First-principles data

2H-WSe2 (P63/mmc) | HSE06 hybrid DFT | calculated direct gap Eg^dir: 1.93 eV; vs experimental value: smallest direct gap 1.71 eV (2H, 77 K, A exciton transition energy, exciton binding not added)
cubic AsSc3Te3 (I4132, No. 214) | HSE06 hybrid DFT | calculated band gap: 0.00 eV
orthorhombic AlCuS4Sn (Imma, No. 74) | the Bethe-Salpeter equation for an X-ray absorption spectrum (on r²SCAN's bands) (remark: at one of S's 2 sites) | BSE-calculated cross-section σ at the first peak of the sulfur K-edge NEXAFS spectrum: 0.13 Mb
LiSi2P3 (Cmc21), donors: 10, acceptors: 10, bias: 0.3 | Kwant, on bands from HSE06 with spin-orbit coupling (remark: or more, for an indirect gap, without phonons) | zero-bias tunneling resistance: 5 log₁₀ of Ω cm²